{"compound": "MoF6* dissociation to MoF5* + F* at the (321) surface of molybdenum", "method": "harmonic transition-state theory on RPBE//rev-vdW-DF2", "remark": "it probably has a faster way to split; no saddle, as the path falls straight to the products; a reactant or product has no intact minimum; further bonds break past the saddle", "300 °C reverse rate constant per site at unit coverages, log10(k/s⁻¹)": -7.0}
{"compound": "H2O2* + Cl* → OOH* + HCl* step on the (111) surface of Rh", "method": "harmonic transition-state theory on r2SCAN+rVV10//rev-vdW-DF2", "remark": "the same calculation in rev-vdW-DF2 missed its lab check on barriers; a bond is so stretched that an adsorbate may be little more than its pieces; only an estimate, as no saddle converged; the slab's lower magnetic state isn't used", "300 °C reverse rate constant per site at unit coverages, log10(k/s⁻¹)": 12.8}
{"compound": "RuH(PF2)2(PF3)2* dissociation to Ru(PF2)2(PF3)2* + H* at the (0001) surface of ruthenium", "method": "harmonic transition-state theory on RPBE//rev-vdW-DF2", "300 °C reverse rate constant per site at unit coverages, log10(k/s⁻¹)": 10.9}
{"compound": "SiIN(CH3)2* dissociation to SiN(CH3)2* and I* on C54-phase TiSi2(131) with mixed Si/Ti termination (indexed with a < b < c)", "method": "harmonic transition-state theory on optB88-vdW//rev-vdW-DF2", "remark": "the same calculation in rev-vdW-DF2 missed its lab check on barriers; the barrier may be far too high, as the path may not begin at the reactant's lowest pose; the path may not begin at the reactant's pose; the saddle is mainly another motion than the bond's breaking", "300 °C reverse rate constant per site at unit coverages, log10(k/s⁻¹)": -1.8}
{"compound": "reaction Co(iPr-dad)2* → Co(CH3CH(CH3)NCHCNCH(CH3)CH3)(iPr-dad)* + H* on Si-terminated CoSi2(111)", "system": "iPr-dad: 1,4-diisopropyl-1,4-diazabutadiene", "method": "harmonic transition-state theory on optB88-vdW//rev-vdW-DF2", "remark": "the same calculation in rev-vdW-DF2 missed its lab check on barriers; close to its periodic image, so may depend on the cell's size", "300 °C reverse rate constant per site at unit coverages, log10(k/s⁻¹)": -13.7}
{"compound": "*SiClOH → *SiOH + *Cl on t-MoSi2(112) (tetragonal phase, Si-terminated)", "method": "harmonic transition-state theory on rev-vdW-DF2", "remark": "this method missed its lab check on barriers; the surface itself rearranges; a lower minimum than the products' lies just after the saddle", "300 °C reverse rate constant per site at unit coverages, log10(k/s⁻¹)": 8.0}
{"compound": "the reaction Al(C2H5)2* + CuCl* → Al(C2H5)2Cl* + Cu* on Al-terminated θ-CuAl2(001)", "method": "harmonic transition-state theory on RPBE//rev-vdW-DF2", "remark": "the surface itself rearranges", "300 °C reverse rate constant per site at unit coverages, log10(k/s⁻¹)": 5.8}
{"compound": "*AlI4 → *AlI3 + *I on Al3Ta(110) (Al-terminated)", "method": "harmonic transition-state theory on RPBE//rev-vdW-DF2", "300 °C reverse rate constant per site at unit coverages, log10(k/s⁻¹)": 3.7}
{"compound": "reaction Al(C2H5)3* + TiCl4* → Al(C2H5)3Cl* + TiCl3* on the Al-terminated Al3Ti(110) surface", "method": "harmonic transition-state theory on r2SCAN+rVV10//rev-vdW-DF2", "remark": "the same calculation in rev-vdW-DF2 missed its lab check on barriers; may include the slab's own magnetism; only an estimate, as no saddle converged; a reactant or product has no intact minimum", "300 °C reverse rate constant per site at unit coverages, log10(k/s⁻¹)": 5.7}
{"compound": "the reaction Nb(N(CH3)2)* + H* → Nb* + HN(CH3)2* on Si-terminated NbSi2(10-12)", "method": "harmonic transition-state theory on RPBE//rev-vdW-DF2", "remark": "the surface itself rearranges", "300 °C reverse rate constant per site at unit coverages, log10(k/s⁻¹)": 5.5}